Calculated properties

The reaction Zn-O + HCl → Zn-Cl + H-O of one molecule with one Zn-O bond in non-crystalline ZnSnO3 (attack on Zn in one ZnO4 unit, breaking a representative 1.93 Å bond to O with 3 Zn and 1 Sn neighbors at 110°, 119° and 126° to that bond) was studied in r2SCAN+rVV10 (remark: a learned potential made the glass), where its calculated Eg(Γ) before the molecule arrives equals 1.24 eV.

Within r2SCAN+rVV10, the reaction Ca-O + HF → Ca-F + H-O of one molecule with one Ca-O bond in non-crystalline CaMgSi2O6 (one typical bond of length 2.36 Å, attacked Ca linked to 6 O, leaving O linked to 1 Si, 1 Mg and 1 Ca making 104° and 129° with the bond) (remark: a learned potential made the glass; the attacked bond doesn't fully break) is found to have a calculated supercell bandgap at the Γ point in the transition state of 4.30 eV and a calculated Γ–Γ gap of the periodic cell in the product configuration of 4.31 eV.

Within r2SCAN+rVV10, the reaction Zn-O + HBr → Zn-Br + H-O of one molecule with one Zn-O bond in non-crystalline InGaZnO4 (for one 1.92 Å bond chosen for a low-energy transition state, attacked Zn bonded to 4 O, leaving O bonded to 2 Ga and 1 Zn at 122° and 123° to that bond) (remark: a learned potential made the glass) is found to have a calculated Eg(Γ) before the molecule arrives of 1.43 eV.

Within PBE0-D3(BJ) on r2SCAN+rVV10 geometries, the reaction Ti-O + HCl → Ti-Cl + H-O of one molecule with one Ti-O bond in non-crystalline TiO2 (single typical site: bond length 2.02 Å, Ti under attack with 6 O neighbors, departing O with 3 Ti neighbors and angles to the bond of 101° and 138°) (remark: a learned potential made the glass) is found to have a calculated Eg(Γ) before the molecule arrives of 4.96 eV.

The reaction Y-O + HBr → Y-Br + H-O of one molecule with one Y-O bond in non-crystalline Y2O3 (for a single typical 2.45 Å bond, target Y 7-fold coordinated by O, leaving O 4-fold by Y at 88°, 91° and 141° to the bond) was studied in r2SCAN+rVV10 (remark: a learned potential made the glass; the molecule falls apart with no barrier; the attacked bond doesn't fully break), where its calculated Γ–Γ gap of the periodic cell in the product configuration equals 4.08 eV.

Within PBE0-D3(BJ) on r2SCAN+rVV10 geometries, the reaction Si-N + H2S → Si-SH + H-N of one molecule with one Si-N bond in non-crystalline Si2N2O (one 1.72 Å bond picked for low TS energy and forming Si–N–Si angles of 87° and 122°, with 1 O and 3 N on the attacked Si and 3 Si on the leaving N) (remark: a learned potential made the glass) is found to have a calculated Eg(Γ) before the molecule arrives of 4.96 eV and a calculated zone-center band gap of the supercell with the intact molecule next to the reaction site of 4.93 eV.

Within PBE0-D3(BJ) on r2SCAN+rVV10 geometries, the reaction B-C + HBr → B-Br + H-C of one molecule with one B-C bond in amorphous SiBCN with 8% H (modelled as Si28B24N54C8H10) (at one 1.55 Å bond picked as typical, with the attacked B bonded to 2 N and 1 C, and the leaving C to 2 B and 2 Si at angles of 99°, 111° and 118° to the bond) (remark: the glass is a bond-switching model; this glass's gap and easiest reactions may be those of defects) is found to have a calculated Eg(Γ) before the molecule arrives of 4.09 eV.

The reaction Si-O + H2S → Si-SH + H-O of one molecule with one Si-O bond in Si22C22O33H66 model of organosilicate glass (SiCOH) with a methyl-to-silicon ratio of 1 (one bond selected for low ETS, r = 1.63 Å, θ(Si–O–Si) = 132°, nearest neighbors of attacked Si: 3 O and 1 C, of leaving O: 2 Si) was studied in PBE0-D3(BJ) on r2SCAN+rVV10 geometries (remark: the glass is a bond-switching model), where its calculated Eg(Γ) before the molecule arrives equals 7.60 eV, its calculated zone-center band gap of the supercell with the intact molecule next to the reaction site equals 6.68 eV, its calculated supercell bandgap at the Γ point in the transition state equals 6.40 eV and its calculated Γ–Γ gap of the periodic cell in the product configuration equals 6.86 eV.